Simulation summary

1. non-crystalline In–Ga–Zn oxide with [In]:[Ga]:[Zn] = 2:1:3, O atom (bonded to 2 In and 2 Zn; 3.69 Å from the defect) at interstitial H (charge -1; as a hydroxyl; nearest metals Zn at 2.1 Å, Zn at 2.3 Å, Zn at 2.4 Å, In at 2.5 Å and In at 2.7 Å): r²SCAN (remark: such values missed their lab check; a learned potential made the glass; the structure isn't a minimum in HSE06; metals trap two of the electrons, and in HSE06 such forms are almost never as stable as charge +1; includes a lasting rearrangement of the glass) ¹⁷O quadrupolar coupling constant C_Q 3.62 MHz, asymmetry parameter of the nuclear quadrupole interaction 0.89